Calculated properties

* a-SiO2 slab with 4.1 surface OH per nm², full inhibitor layer of butylamine (bound by BuNH2 + OH* → C4H10N* + H2O), 3.4 molecules per nm² in a 1.45 nm² surface cell: r²SCAN+rVV10 (remark: one patch of a glass that a learned potential made; the full layer is unfavourable at 200 °C and 100 Pa; the slab has a lower form; this layer may not form) mean d(N-Si) of the bonds to the surface 1.70 Å, mean net Bader charge of the largest adsorbed fragment per molecule -0.77 e, inhibitor-induced change in the dipole moment of the cell, relative to the uninhibited surface, positive if its positive end points away from the surface 0.72 e Å